Calculated properties

Task: estimate the DFT-LDA result for the (001) surface of W-Mo compound W2Mo (Cmcm, #63) (11.1 Å thin film) (remark: doubtful).
Answer: DOS within ~0.2 eV of E_F 0.724 states/eV per atom

Q: What does r2SCAN meta-GGA give for neptunium osmium silicide (NpOs2Si2) (I4/mmm, #139)?
A: The DOS within ~0.2 eV of E_F is 0.542 states/eV per atom, the degree of spin polarisation around E_F is 14.28 % and the largest single-site spin moment (m_max) is 3.571 μB.

Q: What does BLYP give for the Y-Ag-In compound Y5AgIn4 (P4/mmm, #123)?
A: The DOS within ~0.2 eV of E_F is 0.734 states/eV per atom.

Task: estimate the r2SCAN meta-GGA result for the (10-10) surface of hafnium iridium aluminum silicide (Hf3IrAl3Si2) (P-62m, #189) (17.0 Å thin film).
Answer: DOS within ~0.2 eV of E_F 0.528 states/eV per atom

Q: What does OFR2 give for the Ti-Au-Al compound TiAuAl (P-6m2, #187)?
A: The DOS within ~0.2 eV of E_F is 0.755 states/eV per atom and the average Fermi velocity is 3.199 10⁵ m/s.

Q: What does HISS give for the (001) surface of Zr5Te4 (I4/m) (7.6 Å film)?
A: The DOS within ~0.2 eV of E_F is 0.648 states/eV per atom.

Task: estimate the DFT-LDA result for the Co-Pt-Cu compound CoPtCu4 (P-3m1, #164).
Answer: DOS within ~0.2 eV of E_F 0.616 states/eV per atom, degree of spin polarisation around E_F -45.47 % and largest single-site spin moment (m_max) 1.510 μB

Task: estimate the DFT-LDA result for the (110) surface of V-Ni-Zn compound VNi2Zn (P4/mmm, #123) (3.6 Å thin film).
Answer: DOS within ~0.2 eV of E_F 1.164 states/eV per atom

Q: What does SCAN+rVV10 give for the (110) surface of W-Ir-Al compound WIr2Al (P4/mmm, #123) (6.0 Å thin film)?
A: The DOS within ~0.2 eV of E_F is 0.686 states/eV per atom.

Q: What does r2SCAN+D3(BJ)-ATM give for the Mg-Zr-Ru-Rh compound MgZrRuRh (F-43m, #216)?
A: The DOS within ~0.2 eV of E_F is 0.571 states/eV per atom and the average Fermi velocity is 5.454 10⁵ m/s.

Q: What does DFT-LDA give for zirconium manganese germanide (ZrMnGe) (I4/mmm, #139)?
A: The DOS within ~0.2 eV of E_F is 0.979 states/eV per atom, the degree of spin polarisation around E_F is -32.01 % and the largest single-site spin moment (m_max) is 3.035 μB.

Q: What does DFT (PBEsol) give for the (001) surface of barium copper oxide (Ba2CuO4) (I4/mmm, #139) (6.4 Å thin film)?
A: The DOS within ~0.2 eV of E_F is 0.884 states/eV per atom.